First-principles data

formula; symmetry; system; functional; remark; result; measured
Co2NiAl6; P-3m1; -; PBEsol; -; mean density of states in a window of roughly ±0.2 eV centred on E_F 0.601 states/eV per atom; -
ordered Zr₀.₅Ti₀.₅N; P4/mmm; -2.4% biaxial strain in the (001) plane; WC; -; "mean density of states in a window of roughly ±0.2 eV centred on E_F 0.392 states/eV per atom; ⟨v_F⟩ 7.628 10⁵ m/s; energy difference ΔE with respect to the unstrained lattice 27.78 meV per atom; mean in-plane stress (negative in compression) -18.63 GPa"; -
WC-type molybdenum mononitride; -; -; LDA; -; "mean density of states in a window of roughly ±0.2 eV centred on E_F 0.525 states/eV per atom; ⟨v_F⟩ 6.427 10⁵ m/s; total energy with respect to the NiAs structure type 90.19 meV per atom"; -
Zn₂La; P6/mmm; -; SCAN; -; "mean density of states in a window of roughly ±0.2 eV centred on E_F 0.995 states/eV per atom; ⟨v_F⟩ 3.404 10⁵ m/s"; -
MnAgK₂F₆; Fm3̄m; -; PBE; -; "mean density of states in a window of roughly ±0.2 eV centred on E_F 0.204 states/eV per atom; near-E_F spin polarization 100 %; highest spin magnetic moment among all atomic sites 3.701 μB"; -
IrLaCsO₄; I4mm; -; PBEsol; -; mean density of states in a window of roughly ±0.2 eV centred on E_F 0.668 states/eV per atom; -
W₃GeSi₅; Cm; +3% uniaxial strain along [010]; PBE; doubtful; mean density of states in a window of roughly ±0.2 eV centred on E_F 0.102 states/eV per atom; -
WSnSe₅; I4mm; -; LAK; -; mean density of states in a window of roughly ±0.2 eV centred on E_F 0.403 states/eV per atom; -
awaruite (FeNi₃); -; -; LDA (VWN); -; "mean density of states in a window of roughly ±0.2 eV centred on E_F 0.791 states/eV per atom; near-E_F spin polarization -59.97 %; highest spin magnetic moment among all atomic sites 2.850 μB"; ordered moment = 3.1 μB (single crystal, for Fe, 300 K, atomically ordered, neutron scattering)
TiSeTe; P-6m2; on the lattice of MoSeTe; LDA; -; mean density of states in a window of roughly ±0.2 eV centred on E_F 0.727 states/eV per atom; -
Al₂Cd₃Ge₃C₂; P6̄m2; at 3 GPa; r2SCAN+D3(BJ); -; mean density of states in a window of roughly ±0.2 eV centred on E_F 0.396 states/eV per atom; -
Co2Pt2PdNi; C2/m; -; PBE; -; "mean density of states in a window of roughly ±0.2 eV centred on E_F 1.095 states/eV per atom; near-E_F spin polarization -59.91 %; highest spin magnetic moment among all atomic sites 1.938 μB"; -